Simulation summary

According to r2SCAN ΔSCF on r2SCAN+rVV10 geometries, an O atom (in CO; bonded to C) of reacted CO (inserted into a surface Si-Si bond) on bare Si(111), with adatoms and rest atoms (2×2) (adsorbed at a surface density of 0.65 × 10¹⁴ per cm²) (remark: not checked against measurements; the real surface's full reconstruction is left out; other products may be lower; less sure, as electrons probably drifted into a level that the hole pulls down) has a chemical shift ΔE_b of the oxygen 1s binding energy relative to oxygen bonded to carbon in CO vapour of -6.79 eV and an O 1s BE shift due to final-state effects, referenced to O bound to C in CO vapor of -4.94 eV.

At the HSE06 (relaxed in HSE06) level, a substitutional H on an O site in amorphous indium silicon oxide (In/Si = 14/1) (E_F at the CBM, chemical potentials referenced to ½O₂ and ½H₂) (remark: a learned potential made the glass; not checked against measurements; some of its traps are shallow in r2SCAN, and may ionise in a larger cell; at some sites another trap is over 1 eV lower) shows a formation energy standard deviation among defect sites, charge -1 of 1.07 eV.

At the PBE0-D3(BJ)/SMD//B3LYP-D4 with no outer waters level, the aqueous conversion of [Cu(NO3)3(H2O)2]⁻ (square pyramidal, doublet, ligand bound by 3 O) to [Cu(NO3)3(H2O)]⁻ (square pyramidal, doublet, ligand bound by 4 O) (balanced by liquid water; ligand, in any protonation state: nitrate) (remark: not checked against measurements) shows a ΔG°(25 °C) of -1.8 kJ mol⁻¹.

At the DFT-HSE06 level, Au on Ga's site in beta-Ga2O3 [C2/m] (on the Ga site with 6 O neighbours at a mean 2.00 Å, net spin 0 μB at charge 0 and 1 μB at charge -1) (remark: the host also self-traps holes; such barriers missed their lab check, and real ones can be far lower) shows a classical hole trapping barrier from configuration-coordinate potential energy curves, defect charge -1 before capture of 0.92 eV and an E_b (Marcus), hole capture, q = -1 of 0.64 eV.

At the r2SCAN+rVV10 level, the reaction Zn* + 2 F* + PMe3(g) → ZnF2(PMe3)(g) at the added Zn atom (originally bonded to 5 F) on ZnF₂(110) + 1 ZnF₂ unit (1.65 nm² slab cell) (remark: not checked against measurements) shows a total reaction energy per atom removed of 1.43 eV.

According to r2SCAN + Landauer transport, interstitial C at the (101) twin boundary in MnP-type NiSi (0.99 solute atoms per nm²) (remark: this method missed its lab check on pure metals' clean boundaries; a lower structure may exist; may not be converged) has a solute-induced increase in specific grain boundary resistance of 0.37 fΩ m², a RA product of 2.04 fΩ m², a mean probability of electron backscattering at the interface of 56.0 % and an area-normalized Landauer conductance of 0.2744 ×10¹⁵ S/m².

According to RPBE//rev-vdW-DF2, the splitting of surface-bound WCl into surface-bound W and Cl on (112)-oriented, Si-terminated tetragonal WSi₂ predosed with iodine to a surface density of 4.8 atoms/nm² (slab cell with a surface area of 1.24 nm²) (remark: the saddle has no imaginary mode on a rigid slab; the surface itself rearranges; the layer rearranges into a higher form than its reference, and a lower one may exist) has an activation energy from the adsorbed reactant of 0.49 eV and a transition-state energy relative to that on the clean surface, both referenced to the gas phase of 0.32 eV.

At the HSE06 (partly with r2SCAN force constants) + T-matrix level, a substitutional Hf impurity at the B site in zinc-blende boron nitride (charge state +1) (remark: not checked against measurements; the defect's scattering is probably a little low; a charged defect's resonance can depend on the cell's size; from a small supercell, whose images affect the defect strongly) shows a frequency of the lowest phonon-scattering resonance, sharp or broad, determined from scattering phase shifts of 3.5 THz.

At the PBEsol on HSE06 geometries level, a pair made of a substitutional Ti impurity at the Hf site and a substitutional S impurity at the O site in m-hafnia (charge -2, spin 1, on the O site with 3 Hf at a mean 2.08 Å, about C1 symmetry, nucleus: O with 3 Hf at 2.10 to 2.19 Å and 1 Ti at 2.28 Å, 2.28 Å from the atom with the most spin) shows an isotropic ¹⁷O hyperfine constant A_iso of 2.11 MHz, an A_dip(¹⁷O) (A∥ = A_iso + 2A_dip) of -0.73 MHz and a N↑ − N↓ in the atom's Voronoi cell of 0.030 electrons.

According to RPBE, zirconium nitride (ZrN) [Fm3̄m] (fully relaxed (111)[11̄0] shear deformation) has a τ_true(γ = 21%) of 24.9 GPa, a τ_true(γ = 24.5%) of 25.2 GPa, a τ_true(γ = 26.2%) of 24.9 GPa and a τ_true(γ = 28%) of 24.2 GPa.

At the harmonic transition-state theory on RPBE//rev-vdW-DF2 level, cyclo[C(CH₃)(SiH)CHCHCHCH]* → (MeCp)* + SiH* on the Si-terminated ZrSi₂(021) surface (axes c < a < b) shows a log₁₀ of the forward rate constant k_f (s⁻¹) at 200 °C of 11.6, a log₁₀ of the forward rate constant k_f (s⁻¹) at 300 °C of 12.1, a log₁₀ of the forward rate constant k_f (s⁻¹) at 400 °C of 12.4 and a log10(k_rev/s⁻¹) at 300 °C, per site at unit coverages of 4.3.

At the r2SCAN+rVV10 level, the ligand transfer O* + MoF6 → O-MoF5* + F*, which hands F to a top Al atom (originally bonded to 3 O) on bare a-Al₂O₃ slab (1.11 nm² slab cell) (remark: one patch of a glass that a learned potential made) shows a ΔZPE of the transition state relative to the separated reactants of 0.04 eV and a ZPVE correction to ΔE_rxn (product relative to separated reactants) of 0.03 eV.